First-principles data

RhBO3 (R-3c), Pb_{Rh} center, substituted fraction x = 1/8 by PET-OMat-S (machine-learned potential) => substitution energy 0.4 eV
HfNb3O6 (R-3), Y_{Hf} center, substituted fraction x = 1/4 by r2SCAN => lattice constant a 8.224 Å, lattice constant c 14.46 Å, mean distance from the doped site to its 6 nearest neighbours 2.220 Å, change in volume per atom 1.156 %
Sr2SiF8(001) (C2/m), slab thickness = 13.1 Å by vdW-DF3-opt2 => ionization energy 6.5 eV
YSO (Cmce), neutral O_{i} center, 36-atom supercell, referenced to the pure elements by r2SCAN+rVV10 => formation energy -0.9 eV
YIr4Ga6 (I-42m) by PBEsol (remark: without LO-TO splitting) => highest zone-center phonon 284 cm⁻¹
Au6Ag5Ge(001) (Immm), slab thickness = 6.1 Å by r2SCAN+SOC (remark: doubtful: it includes the strain energy of another functional's geometry) => surface energy 1.1 J/m²
Cs2LiIrBr6 (P-3m1), (11-20) surface, 7.4 Å film by PBEsol => electron affinity 3.3 eV
Ba2Mg3In4Al (C222), Sn_{Mg} center (4-fold site), substituted fraction x = 1/9 by TM (remark: doubtful: it includes the strain energy of another functional's geometry) => substitution energy -0.4 eV
Zr3PtNi2Zn3 (P31m), neutral Zn_{Zr} center, 27-atom supercell, referenced to the pure elements by HSE06 (remark: doubtful: it includes the strain energy of another functional's geometry) => formation energy 1.4 eV
Ba3In3Ga2 (P63/mmc), neutral Ga vacancy, 32-atom cell by r2SCAN => mean outward shift of the defect site's first shell of neighbours -0.142 Å, largest shift of a host atom 0.278 Å
FeNi5 (Amm2), neutral V_{Fe} center, 36-atom supercell, Fe-rich conditions by PBEsol => formation energy 1.9 eV
CrMnCoSi(110) (F-43m), slab thickness = 4.0 Å by HSE06 => density of states within about 0.2 eV of the Fermi level 0.370 states/eV per atom, spin polarisation near the Fermi level -11.42 %, largest spin moment on one atom 3.999 μB
Ba3Zn2NiO6 (C2) by LDA+U (remark: doubtful: it includes the strain energy of another functional's geometry) => energy of mixing from BaZnO2 and BaNiO2 in the P3121 structure 3.852 meV/atom
Rb2CaZn2Se4(010) (C2/m), slab thickness = 6.2 Å by r2SCAN+rVV10 => ionization energy 3.6 eV
Mg3Sc6O (R-3m), neutral V_{Sc} center (site 2 of 2), 40 atoms per supercell by optB88-vdW => density of states within about 0.4 eV of the Fermi level 1.262 states/eV per atom
HfPtPd2 (Cmcm) by MGGAC => density of states within about 0.4 eV of the Fermi level 0.266 states/eV per atom
MgCd2S2Se (Cm) by PBEsol => volume 25 Å³ per atom
ordered Mg2.5Zn0.5N2 (Pmmn), P_{N} center (6-fold site), substituted fraction x = 1/16 by HSE06 => calculated widest gap near the Fermi level 1.774 eV, calculated gap between filled and empty levels 1.774 eV
CaMnFeGe2 (I-4m2), (100) surface, 7.7 Å film by r2SCAN => density of states within about 0.2 eV of the Fermi level 0.509 states/eV per atom, spin polarisation near the Fermi level 7.66 %, largest spin moment on one atom 3.460 μB
Nb2V3Al(10-10) (P63/mmc), slab thickness = 8.4 Å by PBEsol => density of states within about 0.2 eV of the Fermi level 1.192 states/eV per atom
MgVO3 (Cmcm), N_{O} center (2-fold site), substituted fraction x = 1/24 by LDA (remark: doubtful: it includes the strain energy of another functional's geometry) => substitution energy 3.0 eV
CoFCl (P21/m), 2D form, thickness 1 layer by r2SCAN+rVV10 => electron affinity 5.0 eV
WMnFeAl(110) (F-43m), slab thickness = 10.3 Å by PBEsol => density of states within about 0.2 eV of the Fermi level 0.718 states/eV per atom, spin polarisation near the Fermi level -23.37 %, largest spin moment on one atom 2.395 μB
InGa2N2As(100) (Imm2), slab thickness = 5.2 Å by HSE06 (remark: doubtful) => electron affinity 4.4 eV
Pt2NiZn (I4/mmm) by TM => magnetic moment 0.3 μB per atom
double perovskite La2ZnIrO6(010), slab thickness = 11.5 Å by HSE12s (remark: doubtful: this k-mesh is coarse for a metal) => ionization energy 5.6 eV
Ba2SrCl6 (P-62m), S_{Cl} center (12-fold site), x_S = 8.33% by LDA => calculated widest gap near the Fermi level 2.823 eV, calculated gap between filled and empty levels 0.073 eV
Pa3As4 (I-43d), Bi substituting for As, 1 in 16 by r2SCAN => lattice constant a 8.616 Å, mean distance from the doped site to its 9 nearest neighbours 3.151 Å, change in volume per atom 1.903 %
MgLa2Y(110) (P4mm), slab thickness = 10.4 Å by PBEsol => density of states within about 0.2 eV of the Fermi level 1.459 states/eV per atom
TlFeBr3 (Pnma) by TM => density of states within about 0.4 eV of the Fermi level 0.388 states/eV per atom, spin polarisation near the Fermi level -97.06 %, largest spin moment on one atom 3.475 μB
VPd2NiGe2(001) (P21/m), slab thickness = 14.4 Å by r2SCAN => density of states within about 0.2 eV of the Fermi level 0.488 states/eV per atom, spin polarisation near the Fermi level 11.74 %, largest spin moment on one atom 2.259 μB
c-Hf3N4, Cl_{N} center, substituted fraction x = 1/16 by r2SCAN (remark: doubtful) => mean distance from the doped site to its 9 nearest neighbours 2.658 Å, change in volume per atom 7.343 %